Simulation summary

* NaZnAsO4 in I-4: HSE06 E_f -1.62 eV per atom
* LuScTa2O8 in P2, -0.75% biaxial strain in the (100) plane: r²SCAN (remark: doubtful) m_h* (harmonic average over directions) 2.268 m_e
* NbWSe2Te2 in P3m1, -0.5% biaxial strain in the (0001) plane: r²SCAN (remark: doubtful: the average over energy may be far from the value at the Fermi level itself, and can even change the other way) electronic density of states near the Fermi level (within about 0.4 eV) 0.451 states/eV per atom
* AuAg in I41/amd, started as I41/amd: PBEsol electronic density of states near the Fermi level (within about 0.2 eV) 0.259 states/eV per atom, avg. Fermi velocity v_F 12.22 10⁵ m/s, modulus of rigidity (Hill average) 34.03 GPa, Hill-averaged Young's modulus 94.72 GPa, elastic modulus C11 172.7 GPa, elastic modulus C12 127.2 GPa
* Ti3Pd2PtIn3 in P-62m: HISS net spin moment 0.39 Bohr magnetons per atom
* Ta2Au9Ni in P4/mmm: r²SCAN softest optical mode frequency at q = 0 (negative if unstable) -44.54 cm^-1
* Sc2SbSe in R-3m, -3.6% biaxial strain in the (11-20) plane, other dimensions held: HSE06 electronic density of states near the Fermi level (within about 0.2 eV) 0.365 states/eV per atom, avg. Fermi velocity v_F 6.318 10⁵ m/s, strain-induced change in total energy 37.91 meV per atom, half-trace of the in-plane stress tensor (compression negative) -8.160 GPa
* Mn2CuAl5 in Amm2: r²SCAN net spin moment 0.62 Bohr magnetons per atom
* NiPtPdCu in F-43m: PBEsol (remark: without LO-TO splitting) highest optical phonon frequency at Γ 223 cm^-1
* WMo2O8 in C2/m: r²SCAN electronic density of states near the Fermi level (within about 0.4 eV) 0.268 states/eV per atom
* Nb3Ru3Ga2 in R3m: PBEsol V/N 15.0 Å³ per atom
* SrCrO2 in P4/mmm, +2% biaxial strain in the (100) plane: optPBE-vdW computed electronic band gap 0.00 eV